At the GW (G0W0 from LDA) level, SnO2 (P42/nmc) (on the lattice of ZrO2) shows a theoretical energy gap of 1.62 eV. Measurements on SnO2 (phase not stated) find a band gap of 3.5 eV (approximate value, undoped n-type).

According to HSE06@PBE, KNaPt4Se3S3 (Cm) (+1.6% biaxial strain in the (001) plane) has a theoretical energy gap of 1.62 eV.